Computed values

We ran DFT-HSE06 on beta-nickelous oxalate and found that its computed lowest direct bandgap is 5.05 eV.
When ordered Mg$_{0.5}$Cd$_{0.5}$SnP$_{2}$ (space group I-4) is calculated with the study of doping limits (r2SCAN+rVV10, against HSE06's band edges), the E$_{CBM}$ − E$_{pin}$ for n-type doping is 0.03 eV, the p-type doping limit relative to the valence band maximum is 0.51 eV and the lesser of the p-type doping limit above E$_{V}$ and the n-type doping limit below E$_{C}$ is 0.03 eV.
When the (01-12) surface of Y5Hf3N8 (space group R-3m) is calculated with DFT-r2SCAN (remark: on the Y3HfN4 side of (01−12), next to N and Y), the activation barrier E$_{a}$ for H$_{2}$(ads) dissociation calculated with the r2SCAN functional is 0.36 eV, the activation barrier E$_{a}$ for dissociative adsorption of H$_{2}$(g) calculated with the r2SCAN functional is 0.253 eV, the H$_{2}$ dissociated-state energy with the fragments next to each other (r2SCAN meta-GGA) is -0.10 eV and the r2SCAN TS energy for H$_{2}$ dissociation relative to the gas-phase molecule and clean surface is 0.25 eV.
When Zr$_{5}$As$_{2}$Te$_{4}$ (space group R-3m) is calculated with vdW-DF3-opt2, the cell volume per atom is 24.1 A^3/atom.